DFT results

Calculations on Ag3(CO3)2 (P-1) with r2SCAN+rVV10 yield an average on-site harmonic force constant for silver of 124 N/m, an average on-site harmonic force constant for carbon of 830 N/m and an average on-site harmonic force constant for oxygen of 374 N/m.
Calculations on RbNbO3 (P4mm) with r2SCAN yield an average on-site harmonic force constant for rubidium of 55 N/m, an average on-site harmonic force constant for niobium of 585 N/m and an average on-site harmonic force constant for oxygen of 207 N/m.
Calculations on Na3Co2SbO6 (C2/m) with r2SCAN+U yield an average on-site harmonic force constant for sodium of 73 N/m, an average on-site harmonic force constant for cobalt of 171 N/m, an average on-site harmonic force constant for antimony of 560 N/m and an average on-site harmonic force constant for oxygen of 184 N/m.
With r2SCAN, we obtain for SrCuSbOSe2 (P21/m) an average on-site harmonic force constant for strontium of 85 N/m, an average on-site harmonic force constant for copper of 42 N/m, an average on-site harmonic force constant for antimony of 169 N/m, an average on-site harmonic force constant for oxygen of 164 N/m and an average on-site harmonic force constant for selenium of 84 N/m.
Calculations on CsCl-type ScPd with r2SCAN yield an average on-site harmonic force constant for scandium of 100 N/m and an average on-site harmonic force constant for palladium of 43 N/m.
Calculations on Ba3HfF10 (Cmcm) with r2SCAN yield an average on-site harmonic force constant for barium of 108 N/m, an average on-site harmonic force constant for hafnium of 459 N/m and an average on-site harmonic force constant for fluorine of 97 N/m.
Calculations on Mg2GeSe4 (I-42m) with r2SCAN+rVV10 yield an average on-site harmonic force constant for magnesium of 96 N/m, an average on-site harmonic force constant for germanium of 227 N/m and an average on-site harmonic force constant for selenium of 122 N/m.
With r2SCAN+rVV10, we obtain for CuAu-ordered CuInTe2 (P-4m2) an average on-site harmonic force constant for copper of 64 N/m, an average on-site harmonic force constant for indium of 114 N/m and an average on-site harmonic force constant for tellurium of 122 N/m.